Calculated properties

Task: estimate the PET-MAD, quasi-harmonic to first order (on a structure that the potential relaxed and DFT didn't) result for AcOsPO [P4/nmm].
Answer: αL (directional avg., 300 K, ML potential) 10.0 ×10⁻⁶ K⁻¹, mean αL (ML potential, 300–1000 K) 10.7 ×10⁻⁶ K⁻¹, thermodynamic Grüneisen parameter at 300 K computed with a machine-learned interatomic potential 1.34, αa(300 K) from a machine-learned interatomic potential 14.5 ×10⁻⁶ K⁻¹, MLIP-predicted axial thermal expansion coefficient αb at 300 K 14.5 ×10⁻⁶ K⁻¹ and αc (300 K, MLIP) 1.1 ×10⁻⁶ K⁻¹

Q: What does a learned potential, quasi-harmonic to first order, on a structure that the potential relaxed and DFT didn't give for orthorhombic AlRhTa2O8 [Imm2]?
A: The αL (directional avg., 300 K, ML potential) is 3.6 ×10⁻⁶ K⁻¹, the mean αL (ML potential, 300–1000 K) is 4.9 ×10⁻⁶ K⁻¹, the thermodynamic Grüneisen parameter at 300 K computed with a machine-learned interatomic potential is 0.93, the αV KT (300 K, ML potential) is 2.56 MPa/K, the αa(300 K) from a machine-learned interatomic potential is 3.1 ×10⁻⁶ K⁻¹ and the MLIP-predicted axial thermal expansion coefficient αb at 300 K is 2.1 ×10⁻⁶ K⁻¹.

Task: estimate the a learned potential, quasi-harmonic to first order, on a structure that the potential relaxed and DFT didn't result for orthorhombic Pt2AlTaO8 [Immm].
Answer: αL (directional avg., 300 K, ML potential) 2.7 ×10⁻⁶ K⁻¹, mean αL (ML potential, 300–1000 K) 4.1 ×10⁻⁶ K⁻¹, thermodynamic Grüneisen parameter at 300 K computed with a machine-learned interatomic potential 0.75, αV KT (300 K, ML potential) 2.04 MPa/K, αa(300 K) from a machine-learned interatomic potential 1.8 ×10⁻⁶ K⁻¹ and MLIP-predicted axial thermal expansion coefficient αb at 300 K 2.5 ×10⁻⁶ K⁻¹

Task: estimate the PET-OMAD, quasi-harmonic to first order (on a structure that the potential relaxed and DFT didn't) result for cubic Nb6SnSb [Pm-3].
Answer: αL (directional avg., 300 K, ML potential) 8.5 ×10⁻⁶ K⁻¹, mean αL (ML potential, 300–1000 K) 8.8 ×10⁻⁶ K⁻¹, thermodynamic Grüneisen parameter at 300 K computed with a machine-learned interatomic potential 1.86, αa(300 K) from a machine-learned interatomic potential 8.5 ×10⁻⁶ K⁻¹, MLIP-predicted axial thermal expansion coefficient αb at 300 K 8.5 ×10⁻⁶ K⁻¹ and αc (300 K, MLIP) 8.5 ×10⁻⁶ K⁻¹

Task: estimate the PET-OMat, quasi-harmonic to first order (on a structure that the potential relaxed and DFT didn't) result for trigonal NiAs2O6 [P-31m].
Answer: αL (directional avg., 300 K, ML potential) 9.6 ×10⁻⁶ K⁻¹, mean αL (ML potential, 300–1000 K) 11.5 ×10⁻⁶ K⁻¹, thermodynamic Grüneisen parameter at 300 K computed with a machine-learned interatomic potential 1.31, αa(300 K) from a machine-learned interatomic potential 6.3 ×10⁻⁶ K⁻¹, MLIP-predicted axial thermal expansion coefficient αb at 300 K 6.3 ×10⁻⁶ K⁻¹ and αc (300 K, MLIP) 16.2 ×10⁻⁶ K⁻¹

Task: estimate the a learned potential, quasi-harmonic to first order, on a structure that the potential relaxed and DFT didn't result for cubic LiCuSe [F-43m].
Answer: αL (directional avg., 300 K, ML potential) 23.0 ×10⁻⁶ K⁻¹, thermodynamic Grüneisen parameter at 300 K computed with a machine-learned interatomic potential 1.75, αV KT (300 K, ML potential) 4.05 MPa/K, αa(300 K) from a machine-learned interatomic potential 23.0 ×10⁻⁶ K⁻¹, MLIP-predicted axial thermal expansion coefficient αb at 300 K 23.0 ×10⁻⁶ K⁻¹ and αc (300 K, MLIP) 23.0 ×10⁻⁶ K⁻¹

Task: estimate the a learned potential, quasi-harmonic to first order, on a structure that the potential relaxed and DFT didn't result for orthorhombic Tb2Pd2In [Immm].
Answer: αL (directional avg., 300 K, ML potential) 12.6 ×10⁻⁶ K⁻¹, thermodynamic Grüneisen parameter at 300 K computed with a machine-learned interatomic potential 1.96, αV KT (300 K, ML potential) 3.66 MPa/K, αa(300 K) from a machine-learned interatomic potential 1.5 ×10⁻⁶ K⁻¹, MLIP-predicted axial thermal expansion coefficient αb at 300 K 28.1 ×10⁻⁶ K⁻¹ and αc (300 K, MLIP) 8.3 ×10⁻⁶ K⁻¹

Task: estimate the PET-OMat, quasi-harmonic to first order, on a structure that the potential relaxed and DFT didn't result for monoclinic Th2Mo2C3 [C2/m].
Answer: αL (directional avg., 300 K, ML potential) 5.3 ×10⁻⁶ K⁻¹, mean αL (ML potential, 300–1000 K) 6.2 ×10⁻⁶ K⁻¹, thermodynamic Grüneisen parameter at 300 K computed with a machine-learned interatomic potential 1.22 and αV KT (300 K, ML potential) 2.53 MPa/K

Task: estimate the PET-OMat, quasi-harmonic to first order, on a structure that the potential relaxed and DFT didn't result for monoclinic Tb2W2C3 [C2/m].
Answer: αL (directional avg., 300 K, ML potential) 5.5 ×10⁻⁶ K⁻¹, mean αL (ML potential, 300–1000 K) 6.3 ×10⁻⁶ K⁻¹, thermodynamic Grüneisen parameter at 300 K computed with a machine-learned interatomic potential 1.21 and αV KT (300 K, ML potential) 2.69 MPa/K

Task: estimate the a learned potential, quasi-harmonic to first order, on a structure that the potential relaxed and DFT didn't result for cubic Nd4N3H [Pm-3m].
Answer: αL (directional avg., 300 K, ML potential) 9.5 ×10⁻⁶ K⁻¹, mean αL (ML potential, 300–1000 K) 10.7 ×10⁻⁶ K⁻¹, thermodynamic Grüneisen parameter at 300 K computed with a machine-learned interatomic potential 1.65, αV KT (300 K, ML potential) 3.51 MPa/K, αa(300 K) from a machine-learned interatomic potential 9.5 ×10⁻⁶ K⁻¹ and MLIP-predicted axial thermal expansion coefficient αb at 300 K 9.5 ×10⁻⁶ K⁻¹

Q: What does a learned potential, quasi-harmonic to first order, on a structure that the potential relaxed and DFT didn't give for tetragonal PrN2 [I4/mmm]?
A: The αL (directional avg., 300 K, ML potential) is 14.7 ×10⁻⁶ K⁻¹, the mean αL (ML potential, 300–1000 K) is 15.8 ×10⁻⁶ K⁻¹, the thermodynamic Grüneisen parameter at 300 K computed with a machine-learned interatomic potential is 2.32, the αV KT (300 K, ML potential) is 5.92 MPa/K, the αa(300 K) from a machine-learned interatomic potential is 18.0 ×10⁻⁶ K⁻¹ and the MLIP-predicted axial thermal expansion coefficient αb at 300 K is 18.0 ×10⁻⁶ K⁻¹.

Q: What does a learned potential, quasi-harmonic to first order, on a structure that the potential relaxed and DFT didn't give for cubic Yb4Pd7Ge6 [Im-3m]?
A: The αL (directional avg., 300 K, ML potential) is 13.2 ×10⁻⁶ K⁻¹, the mean αL (ML potential, 300–1000 K) is 13.5 ×10⁻⁶ K⁻¹, the thermodynamic Grüneisen parameter at 300 K computed with a machine-learned interatomic potential is 1.87, the αV KT (300 K, ML potential) is 4.28 MPa/K, the αa(300 K) from a machine-learned interatomic potential is 13.2 ×10⁻⁶ K⁻¹ and the MLIP-predicted axial thermal expansion coefficient αb at 300 K is 13.2 ×10⁻⁶ K⁻¹.